Compound; Space group; Case; Method; Result; experiment
Ti₃ReRh₂; #123; -; DFT (r2SCAN); "density 10.01 g cm⁻³; E_hull (compound itself excluded from the hull) 6 meV per atom; atomization energy per atom 6.18 eV atom⁻¹; density of states at the Fermi energy 0.58 per eV per atom"; -
Ti₄NiAg; #123; NSP calculation; DFT (r2SCAN); "density 6.28 g cm⁻³; atomization energy per atom 4.54 eV atom⁻¹; density of states at the Fermi energy 0.689 per eV per atom"; -
Ca8La8MnFe8Sn7O48; P1; -; r²SCAN+U; "density 5.96 g cm⁻³; E_hull (compound itself excluded from the hull) 30 meV per atom"; -
Fe2TiO5; P-1; -; DFT (r2SCAN); "density 4.37 g cm⁻³; E_hull (compound itself excluded from the hull) 98 meV per atom; atomization energy per atom 5.73 eV atom⁻¹"; Fe2TiO5 (pseudobrookite, Cmcm): density = 4.4 g/cm³
ScMoO₂; #13; -; DFT (r2SCAN); "density 5.40 g cm⁻³; E_hull (compound itself excluded from the hull) 428 meV per atom; atomization energy per atom 6.21 eV atom⁻¹; density of states at the Fermi energy 0.25 per eV per atom"; -
Ruddlesden-Popper Sr₃Fe₂O₆; -; -; r²SCAN+U; "density 5.14 g cm⁻³; E_hull (compound itself excluded from the hull) -19 meV per atom"; -
Bi2ZnTiO6; Cm; -; r²SCAN+rVV10; "density 7.69 g cm⁻³; E_hull (compound itself excluded from the hull) 41 meV per atom; atomization energy per atom 4.89 eV atom⁻¹"; -
CaMnC; P4/nmm; -; r²SCAN+rVV10; "density 3.66 g cm⁻³; E_hull (compound itself excluded from the hull) 44 meV per atom; atomization energy per atom 4.58 eV atom⁻¹; density of states at the Fermi energy 0.25 per eV per atom"; -
Zr9C2N4; P-3c1; -; DFT (r2SCAN); "density 6.75 g cm⁻³; E_hull (compound itself excluded from the hull) 103 meV per atom; atomization energy per atom 7.00 eV atom⁻¹; density of states at the Fermi energy 0.72 per eV per atom"; -
Sc₂Fe₃Ir; #194; -; DFT (r2SCAN); "density 8.19 g cm⁻³; E_hull (compound itself excluded from the hull) 40 meV per atom; atomization energy per atom 5.30 eV atom⁻¹; density of states at the Fermi energy 0.55 per eV per atom"; -
Zn₈OsTa₇O₂₈; #1; -; DFT (r2SCAN); "density 7.40 g cm⁻³; E_hull (compound itself excluded from the hull) 12 meV per atom; atomization energy per atom 5.94 eV atom⁻¹"; -
Gd₃Pd₆Ga₂; #229; -; DFT (r2SCAN); "density 9.80 g cm⁻³; E_hull (compound itself excluded from the hull) 45 meV per atom; atomization energy per atom 4.69 eV atom⁻¹; density of states at the Fermi energy 0.36 per eV per atom"; -